First-principles data

($\bar{1}$11)-oriented HfF$_4$ surface, reaction Hf* + 4 F* + 4 SiCl4(g) → Hf vacancy + HfCl4(g) + 4 SiFCl3(g) at a top Hf atom (originally bonded to 6 F), 1.78 nm^2 surface supercell | ωB97M-V//r²SCAN+rVV10 (remark: r2SCAN+rVV10 missed its lab check on which materials etch) | overall reaction energy per atom removed: 1.62 eV